First-principles data

La3Y2ScO9 (P3m1) was studied in r²SCAN, where its theoretical minimum direct energy gap equals 3.776 eV.
C8H4P2 (P2_1/c) was studied in DD-RSH-CAM, where its theoretical minimum direct energy gap equals 3.686 eV.